Task: estimate the DFT-r2SCAN result for CN7Ti8 (Fm-3m, #225).
Answer: resistivity at 300 K of a square wire 8 nm wide in r2SCAN, with any correction for spin-orbit coupling 25.8 μΩ cm, Drude lifetime of the electrons at 300 K in r2SCAN, with any correction for spin-orbit coupling 6.4 fs, phonon-limited resistivity at 77 K by Ziman's formula in r2SCAN, with any correction for spin-orbit coupling 1.39 μΩ cm, plasma energy in r2SCAN, with any correction for spin-orbit coupling 6.03 eV, rise of the phonon-limited resistivity with temperature at 300 K in r2SCAN, with any correction for spin-orbit coupling 0.450 % per K and ratio of the highest to the lowest resistivity by direction in r2SCAN, with any correction for spin-orbit coupling 1.00